Computed values

At the r²SCAN level, an As DB with one Al, one Ga and one In back bond near the Al₂O₃/As-terminated In₀.₅Ga₀.₅As(001) interface (1.0 Å into the In0.5Ga0.5As from interface 2, the lower As-terminated (001) face of In0.5Ga0.5As against Al2O3, total charge 0, reaction: As-H + HCl → As-Cl + H2) (remark: one path at one site in one model; an end point may not be fully relaxed; the climb out of an intermediate well exceeds this barrier; more than one step, with one saddle converged; not checked against measurements) shows an Ea (forward) of 0.11 eV.
According to r²SCAN, a C adatom dangling bond above a second-layer C, backed by three Si, near the SiO₂/4H-SiC interface on the polar faces (0.5 Å into the amorphous SiO2 from interface 1, the Si face, (0001), of 4H-SiC against SiO2, total charge +1, reaction: among the atoms of C-H + H in a bond of the channel, a step that breaks C-H, Si-C and Si-H and forms C-Si and C-H) (remark: one path at one site in one model; a more direct path may be much lower; the same calculation in HSE06 missed its lab check) has an Ea (forward) of 0.91 eV and a backward barrier of 3.47 eV.
At the r²SCAN level, a threefold-coordinated N with a dangling bond (bonded to three Ga) near the HfO₂/GaN(0001) interface (1.2 Å into the GaN from interface 2, the N face, (000-1), of GaN against HfO2, total charge 0, reaction: N• + H2 → N-H + H) (remark: one path at one site in one model; the released atom ends up bonded, not free; not checked against measurements) shows an Ea (forward) of 0.24 eV.
According to HISS, a Ge DB (Ge_2Si back-bonded) near SiO₂/relaxed Si₀.₂₅Ge₀.₇₅(001) (0.5 Å into the Si0.25Ge0.75 from interface 2, total charge 0, reaction: Ge-H → H in one of that atom's back bonds) (remark: one path at one site in one model; the same calculation in HSE06 missed its lab check) has an Ea (forward) of 1.63 eV.
According to RPBE, Si_2O≡Si dangling bond near the Si(001)/HfSiO₄ interface (0.6 Å into the Si from interface 2, the lower (001) face of Si against HfSiO4, total charge 0, reaction: Si-H + H′2 → Si-H′ + HH′) (remark: one path at one site in one model; the same calculation in HSE06 missed its lab check) has an Ea (forward) of 1.90 eV, a backward barrier of 1.99 eV and a ΔE = E_final − E_initial of -0.09 eV.
According to r²SCAN, an N vacancy near the interface of pseudomorphic Al0.25Ga0.75N on GaN(0001) (1.0 Å into the Al0.25Ga0.75N from interface 1, the Ga face, (0001), of GaN against Al0.25Ga0.75N, total charge +1, reaction: the N vacancy + H2 → 2 H on its cations) (remark: one path at one site in one model; not checked against measurements) has an Ea (forward) of 0.12 eV, a backward barrier of 1.95 eV and a ΔE = E_final − E_initial of -1.83 eV.
According to RPBE, a dangling bond of N3≡Ga• type near the SiO₂ interface with both polar faces of Al₀.₂₅Ga₀.₇₅N (0.6 Å into the Al0.25Ga0.75N from interface 1, the metal face, (0001), of Al0.25Ga0.75N against SiO2, total charge 0, reaction: among the atoms of Ga-Cl + H2O, a step that breaks Al-Cl and forms Al-O) (remark: one path at one site in one model; a more direct path may be much lower; may include a change elsewhere in the stack; the reactants have a lower arrangement; not checked against measurements) has an Ea (forward) of 0.45 eV.
According to r²SCAN, a vacant O site near the boundary between HfO₂/SiO₂ and a Si₀.₅Ge₀.₅(001) layer constrained to the in-plane Si lattice constant (0.7 Å into the amorphous SiO2 from interface 1, the upper (001) face of Si0.5Ge0.5 against SiO2, total charge 0, reaction: Si-Si + H2O → Si-OH + H-Si) (remark: one path at one site in one model; not checked against measurements) has an Ea (forward) of 0.81 eV, a backward barrier of 2.13 eV and a ΔE = E_final − E_initial of -1.32 eV.
At the r2SCAN+rVV10 level, a Si DB backed by three O atoms near the Si₀.₇₅Ge₀.₂₅(110)/SiO₂ interface, Si₀.₇₅Ge₀.₂₅ strained to Si (4.3 Å into the amorphous SiO2 from interface 2, total charge 0, reaction: Si-H + H′2 → Si-H′ + HH′) (remark: one path at one site in one model; the same calculation in HSE06 missed its lab check) shows an Ea (forward) of 2.50 eV, a backward barrier of 2.41 eV and a ΔE = E_final − E_initial of 0.09 eV.
According to HISS, a regular O atom near the interface of amorphous SiO2 on β-Ga2O3(-201) (1.0 Å into the β-Ga2O3 from interface 1, total charge +1, reaction: O-H → H on another O, sought towards the channel's middle) (remark: one path at one site in one model; not checked against measurements) has an Ea (forward) of 1.96 eV, a backward barrier of 1.93 eV and a ΔE = E_final − E_initial of 0.03 eV.
According to HISS, an O vacancy near the interface of SiO₂ on polar GaN surfaces (5.5 Å into the amorphous SiO2 from interface 2, the N face, (000-1), of GaN against SiO2, total charge 0, reaction: Si-Si + H2 → Si-H + H-Si) (remark: one path at one site in one model; may include a change elsewhere in the stack; not checked against measurements) has an Ea (forward) of 2.15 eV, a backward barrier of 3.58 eV and a ΔE = E_final − E_initial of -1.43 eV.
At the r2SCAN+rVV10 level, an S vacancy near the interface of amorphous HfO2 on monolayer MoS2 (1.5 Å into the monolayer MoS2 from interface 2, total charge +1, reaction: H in the S vacancy → the vacancy + H on a nearby anion) (remark: one path at one site in one model; not checked against measurements) shows an Ea (forward) of 1.67 eV.